| formula | case | functional | remark | quadrupole interaction constant C_Q of the ⁷¹Ga nucleus [MHz] |
|---|---|---|---|---|
| amorphous InGaZnO4 | Ga atom (bonded to 5 O; 3.43 Å from the defect) at an O vacancy holding two H (charge 0; as two H on metals; the missing O was bonded to 2 In, 1 Ga and 1 Zn; nearest metals Ga at 2.1 Å, In at 2.2 Å, Zn at 2.3 Å, In at 2.5 Å and Zn at 3.2 Å) | LAK on r²SCAN geometries | such values missed their lab check; a learned potential made the glass; the sign means little, as η is near 1 | 13.5 |